First-principles data

crystal & symmetry & system & theory & work function [eV] & measured \\
\hline
VSi2 & Ccce & (101) surface & r2SCAN & 4.7 & VSi2 (P6222): work function 3.2 eV (298 K) \\